First-principles data

Crystal & Space group & Case & Method & Remark & Energy difference ΔE relative to the ferromagnetically initialised solution [meV per Cr atom] \\
\hline
LaCrO3 (lanthanum orthochromite) & Pnma & ferromagnetic (010) planes stacked antiferromagnetically & PBE+U & doubtful: it includes the strain energy of another functional's geometry & -9.27 \\